Simulation summary

With r2SCAN ΔSCF on r2SCAN+rVV10 geometries, we obtain for a surface Ir atom (bonded to 9 Ir, and to F of the adsorbate; 1.3 Å below the adsorbate-free surface's top heavy atom) beside intact adsorbed hexafluorobutadiene on Ir(111), with a quarter layer of O in fcc hollows (2×2) (coverage 0.98 per nm²) (remark: its lab check passed, but had no case like this; at best metastable, as a reacted form is lower; a bond of the surface opens) a core-level Ir 4f7/2 binding energy (from the Fermi level, calibrated to one measured line) of 60.58 eV, a core-level Ir 4f7/2 binding-energy shift (relative to the substrate's own line) of -0.23 eV, an initial-state part of the Ir 4f7/2 shift (relative to the substrate's own line) of -0.19 eV and a final-state (screening) part of the Ir 4f7/2 shift (relative to the substrate's own line) of -0.04 eV.